Compound & Case & Functional & Remark & Mean bond distance of the stretching bonds [Å] \\
\hline
a-SiO$_2$ with 4.1 surface OH sites per nm² & band of the symmetric Si-Cl stretch of Cl bonded to Si (one mode per cell) at the reacting site after the step O-H* + SiCl4 → O-SiCl3* + HCl, 1.5 nm² cell & rev-vdW-DF2 & one small patch, and a learned potential made the glass; the product may have lower forms & 2.044 \\